Calculated properties

| crystal | space group | case | method | remark | result |
|---|---|---|---|---|---|
| perovskite BaTiO3 with 4 Na for Ba and 4 Ta for Ti in 8 formula units | - | one quasi-random cell, stress-free, space group Cc | r2SCAN+rVV10 | not checked against measurements | average bond length at the Ta sites 1.981 Å; smallest nearest-neighbor distance around Ta 1.911 Å; effective coordination number (ECoN) of Ta 5.9; maximum tantalum offset with respect to its site in the ideal structure 0.11 Å; maximum oxygen offset with respect to its site in the ideal structure 0.07 Å |
| RuAl (ruthenium monoaluminide) | Pm-3m | vacancy-mediated migration of yttrium, on Al's site, paired with a vacancy of Al, rich limits set by the pure elements or spontaneous vacancies, ignoring other compounds | RPBE on r2SCAN geometries | the same calculation in r2SCAN missed its lab check; a structure wasn't relaxed in its final electronic state; an upper bound; the vacancy wasn't relaxed in its final electronic state; diffusion in real samples may be far faster | activation energy of diffusion with equilibrium vacancies, Ru-rich 4.95 eV; activation energy of diffusion with equilibrium vacancies, Al-rich 6.22 eV |